First-principles data

## GaBi3 (Pm-3m)
LAK results
density of states N(E) averaged over approximately EF ± 0.4 eV: 0.503 states/eV per atom